Computed values

the reaction AlH(CH3)2* → AlH(CH3)* + CH3* on Al/Ni-terminated NiAl(110) precovered with 3.7 (Cp) per nm², 1.64 nm² cell | rev-vdW-DF2 (remark: this method puts whole depositions too far uphill; the layer rearranges into a higher form than its reference, and a lower one may exist) | ΔE of reaction with adsorbates at infinite separation: 0.31 eV
conversion of adsorbed CH₃CH and adsorbed oxygen into adsorbed CH₃C and adsorbed OH on Ir(100) | rev-vdW-DF2 (remark: not checked against measurements) | ΔE of reaction with adsorbates at infinite separation: -0.84 eV
dissociation step *CH₃NH₂ → *CH₃ + *NH₂ on the (0001) facet of Ti₅Si₃ terminated by both Si and Ti | rev-vdW-DF2 (remark: not checked against measurements; the program warned about an electronic state) | ΔE of reaction with adsorbates at infinite separation: -1.96 eV
SiCl₃F(ads) → SiCl₃(ads) + F(ads) on clean Si-terminated ZrSi₂(021), axes c < a < b | RPBE//rev-vdW-DF2 (remark: not checked against measurements) | ΔE of reaction with adsorbates at infinite separation: -0.54 eV
the reaction Rh(CH2CHCH2)2* → Rh(CH2CHCH2)* + CH2CHCH2* on Rh(100) | RPBE//rev-vdW-DF2 (remark: this method puts whole depositions too far uphill) | ΔE of reaction with adsorbates at infinite separation: -0.14 eV
α-cristobalite SiO₂(101) at a single-silanol coverage of 4.9 groups/nm², etch step (*NH)SiF(CH3)2 + HCl(g) → *NH2 + SiClF(CH3)2(g) (HCl breaking the last Si-N back bond), in-plane cell area of 1.63 nm² | r2SCAN+rVV10 (remark: not checked against measurements) | relative energy of the separated products (separated reactants = 0): -0.09 eV | energy change on forming the adsorbed products from the separated reactants: -0.58 eV | desorption energy E_des of the volatile product: 0.49 eV
the reaction Al(CH3)3Cl* → Al(CH3)2Cl* + CH3* on Al-terminated Ni2Al3(10-11) | RPBE//rev-vdW-DF2 (remark: this method puts whole depositions too far uphill) | ΔE of reaction with adsorbates at infinite separation: -0.72 eV
Ge(001)-(2×1):H surface, apart from the reacting sites, reaction I* + H* → HI(g) (recombinative desorption) at facing atoms of two dimer rows (Ge-I and Ge-H), surface supercell of 2.56 nm² | HSE06-D3(BJ)//r2SCAN+rVV10 (remark: not checked against measurements) | reaction energy including product desorption: 2.85 eV
surface reaction Al(C₂H₅)₂Cl* → Al(C₂H₅)₂* + Cl* over η2-CuAl(001) (Al/Cu termination, b < c < a setting) | r2SCAN+rVV10//rev-vdW-DF2 (remark: this method puts whole depositions too far uphill) | ΔE of reaction with adsorbates at infinite separation: 0.26 eV
the reaction CH3CHCH2* → CH3CHCH* + H* on Si-terminated CoSi2(111) precovered with 16.1 Si per nm², 1.12 nm² cell | RPBE//rev-vdW-DF2 (remark: not checked against measurements) | ΔE of reaction with adsorbates at infinite separation: 0.13 eV
CH₃CNCH₂* → CH₃CN* + CH₂* step on the Ni/Si-terminated NiSi(010) slab (bulk axes ordered b < a < c) | optB88-vdW//rev-vdW-DF2 (remark: not checked against measurements) | ΔE of reaction with adsorbates at infinite separation: -0.52 eV
the reaction SiH2I2* → SiH2I* + I* on Si-terminated MnP-type RhSi(011) (axes b < a < c) precovered with 12.6 Si per nm², 1.58 nm² cell | rev-vdW-DF2 (remark: not checked against measurements; the search may have missed a lower arrangement of the layer) | ΔE of reaction with adsorbates at infinite separation: -0.99 eV